Calculated properties

At the DFT (r2SCAN) level, a (100)-oriented surface of MgIn₈ in I4/mmm, #139 (half a layer of MgIn₂ termination above 3 In) shows an out-of-plane displacement of outer magnesium atoms (positive away from the slab centre) of -0.52 Å and an out-of-plane displacement of outer indium atoms (positive away from the slab centre) of -0.12 Å.